Calculated properties

crystal	space group	method	result
GdSi2	I41/amd	DFT-r2SCAN	magnetization M 0.0 μB per atom
Na2PbSe2O8	R-3m	r²SCAN shifted to the HSE06 gap with spin–orbit coupling	absorption threshold for vertical transitions at α = 1 μm⁻¹ 5.47 eV; calculated E_onset − Eg 0.68 eV; absorption threshold for vertical transitions at α = 10 μm⁻¹ 5.47 eV; α_dir(589 nm) 0.00 per μm; limiting efficiency of a 0.5-micrometre-thick solar cell based on the direct absorption spectrum 0.0 %
TiMgSiO5	P1	r²SCAN shifted to the HSE06 gap	index of refraction at 589 nm along a principal axis tilted 8° from b 1.90; refractive index at 589 nm for light polarized almost perpendicular to the bc plane 1.96; principal index of refraction at λ = 589 nm with vibration direction 8° from c 2.07
AlInBa2O5	P63/mmc	DFT-r2SCAN	Al quadrupolar coupling constant CQ (absolute value) 1.52 MHz; highest NQR transition frequency for Al 0.456 MHz